Computed values

We ran DFT-r2SCAN on CdHg2Zn3Te6 (Pmm2) and found that its frequency of the lowest Γ-point optical mode (negative values denote imaginary frequencies) is 19.31 cm^-1, its mean phonon thermal conductivity κph at a temperature of 300 K is 1.477 W/(m K) and its average κL at 300 K (isotopically pure) is 1.495 W/(m K).
We ran DFT-r2SCAN on Cs3NaMoWO8 (P3m1, No. 156) and found that its E_form is -2.3 eV per atom.